DFT results

[HSE06] Sc5In4Ga (P4/mmm), (101) surface, 9.4 Å film (remark: doubtful): density of states within about 0.2 eV of the Fermi level = 0.533 states/eV per atom
[HSEsol] Ni4PdFe (C2/m, no. 12): density of states within about 0.2 eV of the Fermi level = 0.279 states/eV per atom, spin polarisation near the Fermi level = -24.50 %, largest spin moment on one atom = 3.491 μB